Calculated properties

| Crystal | Space group | Functional | Result |
|---|---|---|---|
| MnNaICl₂ | P2₁/m | r²SCAN+U+rVV10 | sizes of spin moments (with spin-orbit coupling, Mn) 4.38 μB |
| RhEuNaH₆ | F4̄3m | r²SCAN+U | mean spins with what they induce (Eu) 7 μB |